O vacancy occupied by a single H atom in amorphous In-Ga-Zn-O (In:Ga:Zn = 5:1:6), charge state 0, H–Zn bonds 1.75 and 1.87 Å, H–In bond 2.24 Å, shortest H–O distance 2.48 Å by DFT-r2SCAN (remark: a learned potential made the glass) → net atomic charge of H from Bader analysis -0.40 e
hexagonal cobalt (P6_3/mmc, No. 194), hydrogen interstitial defect, ferromagnetic, energetically preferred site, H with 6 Co neighbors by RPBE → partial charge on hydrogen from Bader analysis -0.29 e, H Bader volume 2.8 Å³, atomic magnetic moment of hydrogen 0.02 μB, total magnetic moment change ΔM with respect to the pristine host -0.5 μB
hydrogen interstitial (H_i) in amorphous In-Zn oxide with In:Zn = 1:1, total charge 0, r(H–Zn)₁ = 1.82 Å, r(H–Zn)₂ = 1.82 Å, r(H···O) = 2.35 Å to the nearest O by DFT-r2SCAN (remark: a learned potential made the glass) → net atomic charge of H from Bader analysis -0.21 e
cubic gold (Fm-3m, No. 225), diffusion of interstitial hydrogen, highest-energy TS for 3D migration, H neighbors: 4 Au by DFT-r2SCAN → partial charge on hydrogen from Bader analysis 0.00 e, H Bader volume 2.8 Å³
interstitial hydrogen in amorphous indium gallium zinc oxide (In:Ga:Zn = 1:1:4), charge state 0, H bonded to Zn (1.71 Å) and In (1.98 Å), closest O 2.46 Å away from H by DFT-r2SCAN (remark: a learned potential made the glass) → net atomic charge of H from Bader analysis -0.33 e
additional H atom in a-Ti60Ni40, in one cell, at the highest saddle of the easiest endless path, with nearby atoms Ni 1.62, Ti 1.91, Ti 1.95, Ti 2.05 Å away by DFT-r2SCAN (remark: a learned potential made the glass) → AIM charge of H -0.61 e, approximate partial volume of H 2.2 Å³, change in the cell's magnetic moment on adding H 0.65 μB, maximum host-atom displacement d_max (found for nickel) 0.11 Å
O vacancy occupied by a single H atom in amorphous In-Al-Zn-O (In:Al:Zn = 3:1:2), charge state 0, H bonded to Zn (1.75 Å) and In (1.92 Å), closest O 2.71 Å away from H by DFT-r2SCAN (remark: a learned potential made the glass) → net atomic charge of H from Bader analysis -0.48 e
O vacancy occupied by a single H atom in amorphous In-Ga-Zn-O (In:Ga:Zn = 4:1:1), charge 0, with H bonded to Zn at 1.75 Å, Ga at 1.80 Å, In at 2.40 Å, and 2.52 Å from the nearest O by DFT-r2SCAN (remark: a learned potential made the glass) → net atomic charge of H from Bader analysis -0.52 e
trigonal ditungsten carbide (P-31m, No. 162), diffusion of interstitial hydrogen, at the highest-energy saddle point for 3D diffusion, H coordinated by 4 W and 3 C by DFT-r2SCAN → partial charge on hydrogen from Bader analysis -0.44 e, H Bader volume 3.2 Å³
interstitial hydrogen in amorphous indium gallium zinc oxide (In:Ga:Zn = 2:1:1), charge 0, H coordinated to Zn at 1.73 Å, nearest-neighbour O of H at 2.36 Å by DFT-r2SCAN (remark: a learned potential made the glass) → net atomic charge of H from Bader analysis -0.21 e
additional H atom in a-Ta2N, most stable site in one supercell, with Ta atoms at 1.96, 1.97 and 2.02 Å by DFT-r2SCAN (remark: a learned potential made the glass) → AIM charge of H -0.56 e, approximate partial volume of H 1.6 Å³, maximum host-atom displacement d_max (found for tantalum) 0.07 Å
Zr (P63/mmc), interstitial H, another low site, H next to 6 Zr, 2.27 Å from the nearest ideal Zr site by DFT-r2SCAN → partial charge on hydrogen from Bader analysis -0.73 e, H Bader volume 6.4 Å³
interstitial H in amorphous In-Ga-Zn oxide (In:Ga:Zn = 3:1:2), charge 0, with H bonded to Zn at 1.72 Å, Zn at 1.89 Å, and 2.04 Å from the nearest O by DFT-r2SCAN (remark: a learned potential made the glass) → net atomic charge of H from Bader analysis -0.13 e
single hydrogen atom at an oxygen vacancy site in a-InGaZnO4, charge 0, with H bonded to Ga at 1.61 Å, Zn at 2.16 Å, In at 2.26 Å, and 2.42 Å from the nearest O by DFT-r2SCAN (remark: a learned potential made the glass) → net atomic charge of H from Bader analysis -0.48 e
WN (Pm-3m), H migration by the interstitial mechanism, at the highest saddle for diffusion in three dimensions, H next to 3 N and 3 W by DFT-r2SCAN → partial charge on hydrogen from Bader analysis 0.00 e, H Bader volume 2.5 Å³
cubic rhodium aluminide (Pm-3m, No. 221), diffusion of interstitial hydrogen, at the highest-energy saddle point for 3D diffusion, H coordinated by 3 Rh and 2 Al by DFT-r2SCAN → partial charge on hydrogen from Bader analysis -0.54 e, H Bader volume 4.0 Å³
O vacancy occupied by a single H atom in amorphous In-Ga-Zn-O (In:Ga:Zn = 2:3:1), charge 0, H coordinated to Ga at 1.54 Å, nearest-neighbour O of H at 2.24 Å by DFT-r2SCAN (remark: a learned potential made the glass) → net atomic charge of H from Bader analysis -0.41 e
TiAl (P4/mmm), H migration by the interstitial mechanism, at the highest saddle for diffusion in three dimensions, H next to 2 Al and 1 Ti by DFT-r2SCAN (remark: run without spin, though r2SCAN would give the crystal moments) → partial charge on hydrogen from Bader analysis -1.05 e, H Bader volume 7.1 Å³
cubic IrAl (Pm-3m, No. 221), hydrogen interstitial defect, most favorable position, H surrounded by 2 Ir and 4 Al atoms by DFT-r2SCAN (remark: the real crystal is probably full of vacancies, unlike this ideal one) → partial charge on hydrogen from Bader analysis -0.28 e, H Bader volume 3.2 Å³
cubic ruthenium aluminide (Pm-3m, No. 221), one H atom captured by the Ru monovacancy, H adjacent to 1 Ru by DFT-r2SCAN → partial charge on hydrogen from Bader analysis -0.44 e, H Bader volume 5.8 Å³
interstitial hydrogen in amorphous indium gallium zinc oxide (In:Ga:Zn = 1:1:2), charge 0, H coordinated to Zn at 1.75 Å, nearest-neighbour O of H at 2.28 Å by DFT-r2SCAN (remark: a learned potential made the glass) → net atomic charge of H from Bader analysis -0.13 e
tetragonal Ti2CN (I4_1/amd, No. 141), hydrogen interstitial defect, ground-state configuration, H adjacent to 1 C by DFT-r2SCAN → partial charge on hydrogen from Bader analysis -0.21 e, H Bader volume 2.6 Å³
substitutional H on an O site in amorphous indium zinc oxide (In/Zn = 5/1), charge state 0, H bonded to Zn (1.79 Å) and In (2.03 Å), closest O 2.67 Å away from H by DFT-r2SCAN (remark: a learned potential made the glass) → net atomic charge of H from Bader analysis -0.47 e
IrSi (Pnma), interstitial H, most stable site without zero-point energy, H next to 2 Ir and 2 Si by DFT-r2SCAN → partial charge on hydrogen from Bader analysis -0.14 e, H Bader volume 3.0 Å³
substitutional H on an O site in amorphous tin zinc oxide (Sn/Zn = 1/2), charge state 0, H–Zn bonds 1.70 and 1.96 Å, H–Sn bond 2.01 Å, shortest H–O distance 2.52 Å by DFT-r2SCAN (remark: a learned potential made the glass) → net atomic charge of H from Bader analysis -0.48 e
IrO2 (P42/mnm), H trapped at a vacancy of Ir, H next to 1 O by DFT-r2SCAN → partial charge on hydrogen from Bader analysis 0.71 e, H Bader volume 1.5 Å³
additional H atom in a-Ta50N32O18, in one cell, at the highest saddle of the easiest endless path, with nearby atoms Ta 1.83, Ta 1.84, Ta 1.89, O 2.10 Å away by DFT-r2SCAN (remark: a learned potential made the glass) → AIM charge of H -0.60 e, approximate partial volume of H 2.5 Å³, maximum host-atom displacement d_max (found for tantalum) 0.13 Å
hexagonal silicon (P6_3/mmc, No. 194), interstitial H at the I3 (T2) stacking fault on (0001), q = +1 by DFT-r2SCAN → Bader partial charge of hydrogen at the most energetically favourable position within or adjacent to the fault -0.76 e, shortest H–host atom distance at the most energetically favorable site in or beside the fault 1.592 Å, Bader charge of H far from the fault -0.76 e, nearest-neighbor distance of H far from the fault 1.59 Å
orthorhombic rhodium silicide (Pnma, No. 62), hydrogen interstitial defect, another low-energy site, H with 2 Rh and 2 Si neighbors, 1.55 Å from the nearest ideal Rh lattice position by DFT-r2SCAN → partial charge on hydrogen from Bader analysis -0.18 e, H Bader volume 3.1 Å³
additional H atom in a-Ti35Al15N50, in one cell, at the most stable site, with nearby atoms Al 1.84, Ti 1.92, Ti 2.06 Å away by DFT-r2SCAN (remark: a learned potential made the glass) → AIM charge of H -0.76 e, approximate partial volume of H 0.9 Å³, change in the cell's magnetic moment on adding H -0.40 μB, maximum host-atom displacement d_max (found for nitrogen) 0.07 Å
substitutional H on an O site in amorphous indium gallium oxide (In/Ga = 1/1), charge state 0, H bonded to Ga (1.55 Å) and In (1.95 Å), closest O 2.33 Å away from H by DFT-r2SCAN (remark: a learned potential made the glass) → net atomic charge of H from Bader analysis -0.42 e
substitutional H on an O site in amorphous indium zinc oxide (In/Zn = 1/2), charge state 0, H–Zn bonds 1.74 and 1.85 Å, H–In bond 2.04 Å, shortest H–O distance 2.58 Å by DFT-r2SCAN (remark: a learned potential made the glass) → net atomic charge of H from Bader analysis -0.46 e